DFT results

Ga-Zn-O in the amorphous phase (Ga:Zn at. ratio 1:5), Zn atom (neighbours O at 1.91, 1.95 and 1.95 Å; nearest metal Zn at 2.77 Å; 3.96 Å from the defect) at an O vacancy holding one H (charge 0; as H on metal; the missing O was bonded to 4 Zn; nearest metals Zn at 1.8 Å, Zn at 1.8 Å, Zn at 2.2 Å, Zn at 2.7 Å and Zn at 3.3 Å) by LAK on r2SCAN geometries (remark: not checked against measurements; a learned potential made the glass; it may ionize in a larger cell; the isotropic part lacks core polarization; this form is never the stable one in HSE06) → ⁶⁷Zn isotropic hyperfine parameter A_iso 174 MHz, smallest-magnitude ⁶⁷Zn A-tensor principal component 163 MHz, principal ⁶⁷Zn hyperfine coupling constant of intermediate magnitude 164 MHz, principal ⁶⁷Zn hyperfine coupling constant of largest magnitude 196 MHz
amorphous InGaZnO4 (cooled at 270 K/ps), Zn atom (neighbours O at 2.01, 2.06, 2.07, 2.10 and 2.46 Å; nearest metal In at 3.05 Å; 1.76 Å from the defect) at an O vacancy (charge +1; the missing O was bonded to 2 In and 2 Zn; nearest metals Zn at 1.8 Å, In at 2.0 Å, Zn at 2.1 Å, In at 2.4 Å and Ga at 3.4 Å) by HSE06 on r2SCAN geometries (remark: not checked against measurements; a learned potential made the glass; it may ionize in a larger cell; the isotropic part lacks core polarization; this form is never the stable one in HSE06) → ⁶⁷Zn isotropic hyperfine parameter A_iso 70.2 MHz, smallest-magnitude ⁶⁷Zn A-tensor principal component 65.7 MHz, principal ⁶⁷Zn hyperfine coupling constant of intermediate magnitude 68.6 MHz, principal ⁶⁷Zn hyperfine coupling constant of largest magnitude 76.2 MHz